Calculated properties

formula; space group; system; experiment; functional; remark; result
NaAgBa₂O₄; P4/mmm, No. 123; -; -; r2SCAN; -; "D_calc 5.82 g/cm3; energy relative to competing phases -31 meV atom⁻¹; cohesive energy (E_coh) 4.29 eV/atom"
Na2AgCl3; I4/mmm; -; -; r²SCAN+rVV10; -; net spin moment 0.0 μB per atom
LiReN₂; R3m, No. 160; -; -; r2SCAN; -; mean atomic volume 9 Å^3/atom
BaNi₃As₃; Pm3̄n, No. 223; -; -; PBE; -; formation energy per atom -0.5 eV/atom
MgCrO3; Pc; -; -; r²SCAN+U+rVV10; -; formation energy per atom -2.4 eV/atom
huntite-type erbium aluminum borate; -; -; -; r²SCAN0; -; "D_calc 4.57 g/cm3; energy relative to competing phases -5 meV atom⁻¹"
chromium(III) sulfide; R3̄c, No. 167; -; "Cr2S3 (phase not stated): cohesive energy 4.05 eV per atom (heats of formation); Cr2S3 (rhombohedral, R-3): density 3.92 g/cm³ (theoretical density)"; r2SCAN; -; "D_calc 3.89 g/cm3; energy relative to competing phases 7 meV atom⁻¹; cohesive energy (E_coh) 4.20 eV/atom"
SrLaZn2Sn2; P-3m1; -; -; r2SCAN; -; formation energy per atom -0.7 eV/atom
BiAsO₃; P1̄, No. 2; -; -; r2SCAN; -; theoretical bandgap 2.4 eV
KAsSeS; Cc; -; -; rev-vdW-DF2; -; formation energy per atom -0.7 eV/atom
Lu₂RuTe₂; I4̄2d, No. 122; -; -; r2SCAN; -; "shear elastic modulus 36 GPa; modulus of elasticity in tension 95 GPa"
NaAg₂MnCl₆; C2/m, No. 12; -; -; r²SCAN+U+rVV10; the magnetic order is undecided; "largest atom-resolved magnetic moment 4.43 Bohr magnetons; μ_0M_s 0.20 T; absolute spin polarisation at the Fermi level 100 %; energy of the lowest non-ferromagnetic order relative to the ferromagnetic state 0.0 meV per magnetic atom"
Ba₃Lu₂O₆; R3̄c, No. 167; -; -; PBEsol; -; net spin moment 0.0 μB per atom
La₂ZnSi₃; P6/mmm, No. 191; -; -; r2SCAN; -; net spin moment 0.0 μB per atom
Ra₂FeRuO₆; R3m, No. 160; -; -; r²SCAN+U; -; formation energy per atom -2.1 eV/atom
Ba₃VO₅; I4/mcm, No. 140; -; -; r2SCAN; -; "D_calc 5.75 g/cm3; energy relative to competing phases -10 meV atom⁻¹; cohesive energy (E_coh) 5.72 eV/atom"
CaB2O4; C2/c; -; CaB2O4 (Pbcn): formation enthalpy -2030.9 kJ/mol (single crystal, 298 K); r²SCAN+rVV10; -; formation energy per atom -2.9 eV/atom
NaCoF₄; P2₁/c, No. 14; -; -; r2SCAN; -; "largest atom-resolved magnetic moment 3.01 Bohr magnetons; μ_0M_s 0.00 T; energy of the lowest non-ferromagnetic order relative to the ferromagnetic state -82 meV per magnetic atom"
GdIrGe2; Immm; -; -; r2SCAN; -; formation energy per atom -0.8 eV/atom
nickel monophosphide; I4/mmm, No. 139; spin-unpolarized; -; r²SCAN+rVV10; -; "D_calc 4.93 g/cm3; cohesive energy (E_coh) 4.60 eV/atom; electronic DOS g(EF) 0.666 per eV per atom"
Li₅PO; C2/m, No. 12; -; -; r²SCAN+rVV10; -; "D_calc 1.68 g/cm3; energy relative to competing phases 36 meV atom⁻¹; cohesive energy (E_coh) 3.35 eV/atom"
RuP₂O₇; P2₁, No. 4; -; -; r²SCAN+rVV10; -; net spin moment 0.0 μB per atom
PmAgSb₂; P4/nmm, No. 129; -; -; r²SCAN+rVV10; -; mean atomic volume 25 Å^3/atom
Tl2SiCl6; Fm-3m; -; -; r²SCAN+rVV10; -; formation energy per atom -1.3 eV/atom
LiWO₃; R3c, No. 161; -; -; r2SCAN; -; theoretical bandgap 0.0 eV
EuAs₂O₄; Aea2, No. 41; -; -; r2SCAN; -; mean atomic volume 16 Å^3/atom
Pb₇S₂Br₁₀; Pm, No. 6; -; -; r²SCAN+rVV10; -; mean atomic volume 29 Å^3/atom
CuTe₂Cl; P2₁, No. 4; -; -; r²SCAN+rVV10; -; "barrier height for layer gliding 5.29 meV/Å^2; sliding barrier ΔE_slide (larger value if there are two inequivalent gaps) 5.29 meV/Å^2"
KCaMnO₄; Cmcm, No. 63; -; -; r²SCAN+U; -; formation energy per atom -2.2 eV/atom
Lu2C; R-3m; -; -; r²SCAN+rVV10; -; "D_calc 9.87 g/cm3; energy relative to competing phases -76 meV atom⁻¹; cohesive energy (E_coh) 6.12 eV/atom; electronic DOS g(EF) 0.43 per eV per atom"
KMn₄NCl₆; Pma2, No. 28; -; -; HSE06; -; mean atomic volume 25 Å^3/atom
cubic double perovskite NaBa₂OsO₆; -; -; -; HSE06; -; "theoretical smallest direct gap 0.88 eV; D_calc 6.81 g/cm3"